Simulation summary

crystal & symmetry & case & functional & result \\
\hline
Sc2InN3 (scandium indium nitride) & I4/mmm, No. 139 & under biaxial strain of +1.5% in the (001) plane, other dimensions fixed & GGA-PBEsol & mean distance to the nearest neighbour 2.228 Å; shortest distance from N to its first shell of neighbours 2.194 Å; longest distance from N to its first shell of neighbours 2.348 Å \\
intermetallic NbTiMo2 & Cmmm, No. 65 & lattice fixed to that of NbWMo2 & GGA-PBEsol & mean distance to the nearest neighbour 2.714 Å; mean distance from the Ti site to its 8 nearest neighbours 2.724 Å \\
RuMo & R-3m & on the lattice of RuRh & GGA-PBEsol & mean distance to the nearest neighbour 2.660 Å; mean distance from the Mo site to its 12 nearest neighbours 2.667 Å \\
rock-salt barium sulphide & Fm-3m, No. 225 & under biaxial strain of +1% in the (001) plane, other dimensions fixed & r²SCAN & mean distance to the nearest neighbour 3.211 Å; shortest distance from Ba to its first shell of neighbours 3.211 Å; longest distance from Ba to its first shell of neighbours 3.243 Å \\
Ta3Si (tantalum silicide) & Pm-3n, No. 223 & lattice fixed to that of V3Si & GGA-PBEsol & mean distance to the nearest neighbour 2.393 Å; mean distance from the Ta site to its 14 nearest neighbours 2.702 Å \\
AlBN2 & P3m1, No. 156 & under uniaxial strain of -2.25% in the [1-100] direction, other dimensions fixed & GGA-PBEsol & mean distance to the nearest neighbour 1.625 Å; shortest distance from N to its first shell of neighbours 1.515 Å; longest distance from N to its first shell of neighbours 1.882 Å \\
ordered Sc0.5Al0.5N & P4/mmm, No. 123 & under uniaxial strain of +3.6% in the [110] direction, other dimensions fixed & GGA-PBEsol & mean distance to the nearest neighbour 2.145 Å; shortest distance from Al to its first shell of neighbours 2.145 Å; longest distance from Al to its first shell of neighbours 2.223 Å \\
vanadium (V) & Im-3m, No. 229 & under biaxial strain of +1.5% in the (110) plane, other dimensions fixed & GGA-PBEsol & mean distance to the nearest neighbour 2.575 Å; shortest distance from V to its first shell of neighbours 2.575 Å; longest distance from V to its first shell of neighbours 2.600 Å \\